{"formula": "HfInS2", "sg": "P63/mmc", "xc": "r2SCAN", "density [g/cm³]": 6.27, "energy above competing phases [meV/atom]": 127, "cohesive energy [eV/atom]": 4.89, "states at Fermi level [per eV per atom]": 0.38}
{"formula": "Li4Tl", "sg": "I4/m", "xc": "r2SCAN", "net magnetic moment [μB/atom]": 0.00}
{"formula": "scheelite-type NaO4Tc", "sg": "I41/a", "xc": "r2SCAN, of the electrons alone, at long wavelengths", "refractive index": 1.747, "birefringence": 0.070}
{"formula": "Mg2PdIn2", "sg": "P4/mmm", "xc": "r2SCAN+rVV10", "formation energy [eV/atom]": -0.35}
{"formula": "Cs2F6Pd", "sg": "Fm-3m", "xc": "r2SCAN", "highest vibration at Γ, without the longitudinal shift [cm⁻¹]": 587, "frequency of the strongest infrared line [cm⁻¹]": 587, "share of the strongest infrared line in the strength of all [%]": 77, "strength of the strongest infrared line [km/mol per formula unit]": 803, "strength per volume of all the infrared lines [km/mol per Å³]": 5.69}
{"formula": "beta-CdH2O2", "xc": "r2SCAN+D4", "formation energy [eV/atom]": -1.18, "experiment": "formation enthalpy -560.7 kJ/mol (298 K, precipitate)"}
{"formula": "KPd2Si2", "sg": "I4/mmm", "case": "wavelength: 633, thickness: 10", "xc": "PBE, for the best-conducting or the mean polarisation", "energy of the lowest plasmon for the best-conducting or the mean polarisation [eV]": 13.30}
{"formula": "N2SbTh2", "sg": "I4/mmm", "xc": "r2SCAN+rVV10", "computed band gap [eV]": 0.00}
{"formula": "FeO6Pb2V", "sg": "Cm", "xc": "r2SCAN+U", "volume [Å³/atom]": 13.2}
{"formula": "BeOs2", "sg": "I4/mmm", "xc": "PBEsol", "computed band gap [eV]": 0.00}
{"formula": "F2H2O2Si", "sg": "P21/c", "xc": "HSE06", "computed least direct gap [eV]": 8.63}
{"formula": "CrS3Sb", "sg": "Pnma", "xc": "r2SCAN", "volume [Å³/atom]": 20.9}